Computed values

crystal	symmetry	case	theory	remark	result
Ti3AlC2	P63/mmc	+3% uniaxial strain along [0001]	PET-MAD-S 1.6 (machine-learned potential)	-	E_strained − E_unstrained 9.487 meV per atom; axial stress under uniaxial loading (tensile positive) 7.838 GPa
Hg4TeSe3	P-43m, No. 215	(001)-plane biaxial strain: +1%	DFT-PBEsol	-	E_strained − E_unstrained 0.527 meV per atom; average in-plane stress (tensile positive) 0.326 GPa
AgMo	Cmmm, No. 65	(001)-plane biaxial strain: +0.8%	PET-OMat-S (machine-learned potential)	-	E_strained − E_unstrained 1.850 meV per atom; average in-plane stress (tensile positive) 2.188 GPa
Al3NPAs	P3m1, No. 156	uniaxially strained by +2.4% along [0001], zero transverse strain	DFT (LDA)	-	E_strained − E_unstrained 6.013 meV per atom; axial stress under uniaxial loading (tensile positive) 4.579 GPa
CsCl-type RuSi	Pm-3m	+3% biaxial strain in the (110) plane	PET-MAD-S 1.6 (machine-learned potential)	-	E_strained − E_unstrained 26.69 meV per atom; average in-plane stress (tensile positive) 10.86 GPa
ZnHgSe2	R3m, No. 160	(11-20)-plane biaxial strain: +0.8%	DFT (LDA)	-	E_strained − E_unstrained 0.885 meV per atom; average in-plane stress (tensile positive) 0.783 GPa
ceria (CeO2)	Fm-3m	-1% biaxial strain in the (001) plane	PET-OMat-S+D3(BJ) (machine-learned potential)	-	E_strained − E_unstrained 3.292 meV per atom; average in-plane stress (tensile positive) -3.969 GPa
LiIO3	P63, No. 173	uniaxially strained by +3% along [0001], zero transverse strain	PET-OMat-S+D3(BJ) (machine-learned potential)	-	E_strained − E_unstrained 1.988 meV per atom; axial stress under uniaxial loading (tensile positive) 1.632 GPa
CsCu2Cl3	Cmcm	+1.5% biaxial strain in the (001) plane	SevenNet-l3i5 (machine-learned potential)	-	E_strained − E_unstrained 0.526 meV per atom; average in-plane stress (tensile positive) 0.205 GPa
ZrHfO4	I-4m2, No. 119	applied [110]–[001] shear of +1.5%	vdW-DF-cx	-	E_strained − E_unstrained 0.211 meV per atom; shearing stress 0.318 GPa
CoRu7	Amm2, No. 38	-1% [001] uniaxial strain	PET-OMat-S (machine-learned potential)	-	E_strained − E_unstrained 1.724 meV per atom; axial stress under uniaxial loading (tensile positive) -4.246 GPa
Ni3CoSi8	Pm-3m, No. 221	(110)-plane biaxial strain: +0.8%	SevenNet-0 (machine-learned potential)	-	E_strained − E_unstrained 0.645 meV per atom; average in-plane stress (tensile positive) 1.013 GPa
In4Al2N3P3	Cm	+6.75% shear strain between [010] and [100]	PET-OMat-S (machine-learned potential)	-	E_strained − E_unstrained 10.19 meV per atom; shearing stress 2.488 GPa
Ru2NbTa	P4/mmm, No. 123	(001)-plane biaxial strain: -3.6%	PET-OMat-S (machine-learned potential)	-	E_strained − E_unstrained 41.66 meV per atom; average in-plane stress (tensile positive) -11.75 GPa
Mo2Se3Te	Imm2	+1.5% biaxial strain in the (010) plane, other dimensions held	PBE+D3(BJ)	-	E_strained − E_unstrained 5.546 meV per atom; average in-plane stress (tensile positive) 2.904 GPa
LiInOTe	Pmm2	-2.25% biaxial strain in the (001) plane	DFT-PBEsol	doubtful	E_strained − E_unstrained 2.804 meV per atom
Al2PAs	R3m, No. 160	(0001)-plane biaxial strain: -0.5%	DFT-r2SCAN	-	E_strained − E_unstrained 0.665 meV per atom; average in-plane stress (tensile positive) -0.938 GPa
Ta2NbMoSe8	Imm2	+1.2% biaxial strain in the (010) plane	PBE+D3(BJ)	-	E_strained − E_unstrained 3.405 meV per atom; average in-plane stress (tensile positive) 2.292 GPa
Al3Ga2NP4	Cm, No. 8	(100)-plane biaxial strain: -1%	GFN1-xTB (tight binding)	-	E_strained − E_unstrained 1.816 meV per atom; average in-plane stress (tensile positive) -1.494 GPa
TiZrPb2O6	Pmm2, No. 25	(010)-plane biaxial strain: +0.75%	DFT (LDA)	-	E_strained − E_unstrained 1.062 meV per atom; average in-plane stress (tensile positive) 1.604 GPa
SnGeTe2	P4/mmm, No. 123	(001)-plane biaxial strain: +2%	DFT-r2SCAN	-	E_strained − E_unstrained 9.400 meV per atom; average in-plane stress (tensile positive) 2.505 GPa
In3Sb3SeTe8	Cm	+0.8% biaxial strain in the (001) plane	PET-OMat-S+D3(BJ) (machine-learned potential)	-	E_strained − E_unstrained 0.660 meV per atom; average in-plane stress (tensile positive) 0.434 GPa
ZrHf3O8	Pmm2, No. 25	(100)-plane biaxial strain: +2.25%, cell clamped out of plane	PET-OMAD-S+D3(BJ) (machine-learned potential)	-	E_strained − E_unstrained 13.19 meV per atom; average in-plane stress (tensile positive) 8.293 GPa
h-BN	-	+0.8% [11-20] uniaxial strain	DFT (LDA)	-	E_strained − E_unstrained 1.430 meV per atom; axial stress under uniaxial loading (tensile positive) 6.839 GPa
NbZrHfN3	I4mm, No. 107	(110)-plane biaxial strain: +2%, cell clamped out of plane	MACE-MPA-0 (machine-learned potential)	-	E_strained − E_unstrained 17.66 meV per atom; average in-plane stress (tensile positive) 11.42 GPa
beta-cristobalite SiO2	Fd-3m, No. 227	+1.2% [001] uniaxial strain	non-SCC DFTB (tight binding)	-	E_strained − E_unstrained 0.631 meV per atom; axial stress under uniaxial loading (tensile positive) 1.058 GPa
Cd6SSe2Te3	Cm, No. 8	(001)-plane biaxial strain: -2.25%	DFT-PBE	-	E_strained − E_unstrained 5.676 meV per atom; average in-plane stress (tensile positive) -1.250 GPa
RuZrSr2O6	I4/m, No. 87	+1.6% [001] uniaxial strain	MACE-MPA-0 (machine-learned potential)	-	E_strained − E_unstrained 2.368 meV per atom; axial stress under uniaxial loading (tensile positive) 3.477 GPa
Sn2ZnMgO6	R3, No. 146	(0001)-plane biaxial strain: +3.6%	SevenNet-0 (machine-learned potential)	-	E_strained − E_unstrained 27.47 meV per atom; average in-plane stress (tensile positive) 10.10 GPa
AlInN2	P3m1, No. 156	(0001)-plane biaxial strain: +1.5%	DFT-PBEsol	-	E_strained − E_unstrained 5.291 meV per atom; average in-plane stress (tensile positive) 4.320 GPa
cubic perovskite CsCdF3	Pm-3m	+2% uniaxial strain along [110], other dimensions held	DFT-PBE	-	E_strained − E_unstrained 1.926 meV per atom; axial stress under uniaxial loading (tensile positive) 1.599 GPa
TiTaW2Mo4	R-3m	+0.5% biaxial strain in the (0001) plane	EAM (force field)	-	E_strained − E_unstrained 1.044 meV per atom; average in-plane stress (tensile positive) 2.079 GPa